Formula  Symmetry  System  Functional  Remark  Substitution energy E_sub [eV]
GaRh₃CaGe  P6̄m2  copper dopant on a gallium site, 1 out of 6  HSE06  -  2.16
CaMg2Ir  Cmcm  Ag substituting for Mg, 1 in 16  r2SCAN+SOC  doubtful: it includes the strain energy of another functional's geometry  0.60
BaSb2P  C2/m  Rb substituting for Ba, 1 in 8  HSE06  doubtful: it includes the strain energy of another functional's geometry  2.10
Ti3InN  R-3m  S substituting for N, 1 in 7  r2SCAN+rVV10  doubtful: the cells may be in different spin or electronic states, so their differences needn't come from the stated change  1.42
ordered Zr₀.₅Ti₀.₅FeIrAl  P4̄m2  zinc dopant on an iron site, 1 out of 8  PET-OMat-S (machine-learned potential)  -  0.51
H₃Sn₂PCO₃Cl₂  P1̄  arsenic dopant on a carbon site, 1 out of 4  rVV10  -  3.45
GaZn₃Au₄Ca₂  C222  silver dopant on a gold site (site 3 of 3), 1 out of 12  HSE06  -  0.91
Sc₃SiC  Pm3̄m  germanium dopant on a silicon site, 1 out of 7  GAM  doubtful: it includes the strain energy of another functional's geometry  -0.45
CrMoNbTa  F4̄3m  tungsten dopant on a molybdenum site, 1 out of 8  SevenNet-l3i5 (machine-learned potential)  -  0.20
CaTiNbIr2  I-4m2  Hf substituting for Ca, 1 in 5  r2SCAN+SOC  doubtful: it includes the strain energy of another functional's geometry  0.82
chalcopyrite copper gallium selenide  -  cadmium dopant on a copper site, 1 out of 10  r2SCAN  -  0.80
AlB2-type ScB2  P6/mmm  N substituting for B, 1 in 16  r2SCAN  -  0.73
RbKAu2S2  Amm2  P substituting for S (6-fold site), 1 in 8  LDA  doubtful: it includes the strain energy of another functional's geometry  1.80
Al₄In₃As₄Sb₃  Cm  germanium dopant on an aluminum site (site 4 of 4), 1 out of 12  TM  doubtful: it includes the strain energy of another functional's geometry  0.91
Al₄Pd₄Ca₃  I4̄2m  nickel dopant on a palladium site, 1 out of 12  r2SCAN  -  1.10
ordered In₁.₅Ga₁.₅Se₄  R3̄m  chlorine dopant on a selenium site (next to 2 Ga and 2 In), 1 out of 16  BEEF-vdW  doubtful: it includes the strain energy of another functional's geometry  -0.50
Cd₄BeTe₅  I4̄  gold dopant on a cadmium site, 1 out of 12  r2SCAN  -  1.73
Ba2MgUO6  Fm-3m  F substituting for O, 1 in 18  PBEsol  -  -0.47
AlCu₃Pt₄  C2/m  gold dopant on a platinum site, 1 out of 16  MACE-MPA-0 (machine-learned potential)  -  0.48
enargite Cu₃AsS₄  -  iridium dopant on an arsenic site, 1 out of 4  HSE06  doubtful: the cell isn't fully relaxed  0.78
BaAg2Sb2  Cmme  Sr substituting for Ba, 1 in 6  PBEsol  -  0.39
AlBaBO₃F₂  P6̄2c  arsenic dopant on an oxygen site, 1 out of 18  HSE06  -  8.12
BaCa2Au2  Cmc21  La substituting for Ba, 1 in 6  r2SCAN  -  0.17
AlIn₃N₃As  Pm  carbon dopant on an arsenic site, 1 out of 4  PBEsol  -  0.53
Zn₃Cu₃Au₂  Pmmm  nickel dopant on a copper site (next to 4 Au, 4 Cu and 4 Zn), 1 out of 12  r2SCAN+rVV10  -  0.10
alpha-tungsten  -  substitutional antimony, 1 out of 32  optB88-vdW  doubtful: it includes the strain energy of another functional's geometry  2.53
orthorhombic ruthenium diboride  -  zinc dopant on a ruthenium site, 1 out of 8  r2SCAN+D3(BJ)  -  3.26
Ga8P7As  Fmm2  In substituting for Ga (site 4 of 4), 1 in 24  r2SCAN+D3(BJ)  -  0.46
ordered InP₀.₇₅Sb₀.₂₅  P1  tin dopant on an indium site (site 1 of 8), 1 out of 16  MS1  doubtful: it includes the strain energy of another functional's geometry  1.03
nickel disilicide (NiSi₂)  Fm3̄m  cobalt dopant on a silicon site, 1 out of 32  PET-OMat-S (machine-learned potential)  -  -0.42
HfNbMn2  P4/mmm  W substituting for Nb, 1 in 8  PBEsol  -  0.04
ordered Cs₀.₆Li₀.₄Br  Cm  selenium dopant on a bromine site (3-fold site), 1 out of 15  PBEsol  -  2.78